{"compound": "amorphous HfO2 initially with 6.7 OH per nm², after 6.7 per nm² of the OH were replaced with Br", "system": "recoil ejection of HfBr2 from the surface, kick away from the surface along its normal, on HfBr2 as a whole, 2 Hf-O and 1 Hf-Br anchoring bonds, Hf 2.07 Å below the topmost atom, 1.19 nm² cell, 0 K", "method": "r²SCAN+rVV10 on r²SCAN geometries", "remark": "not checked against measurements; a learned potential made the glass", "ΔE for removal of neutral HfBr2 to infinity (all atoms frozen) [eV]": 12.07}